First-principles data

Calculations on lutetium thiophosphate (space group P2₁/c, #14) with r2SCAN with spin–orbit coupling yield a spin splitting of the valence band of 0.00 meV, an α (VB spin splitting) of 0.00 eV Å, a spin splitting ΔCB of 0.00 meV and a conduction-band spin-splitting coefficient α of 0.00 eV Å.
Calculations on pyrite-type CdSe₂ (space group Pa3̄, #205) with r2SCAN with spin–orbit coupling yield a spin splitting of the valence band of 0.00 meV, an α (VB spin splitting) of 0.00 eV Å, a spin splitting ΔCB of 0.00 meV and a conduction-band spin-splitting coefficient α of 0.00 eV Å.
Calculations on MgLi₂I₂Br₂ (space group Cmmm, #65) with r2SCAN with spin–orbit coupling yield a spin splitting of the valence band of 0.00 meV, an α (VB spin splitting) of 0.00 eV Å, a spin splitting ΔCB of 0.00 meV and a conduction-band spin-splitting coefficient α of 0.00 eV Å.
With r2SCAN with spin–orbit coupling, we obtain for C15H14O2 (space group P-1) a spin splitting of the valence band of 0.00 meV, an α (VB spin splitting) of 0.00 eV Å, a spin splitting ΔCB of 0.00 meV and a conduction-band spin-splitting coefficient α of 0.00 eV Å.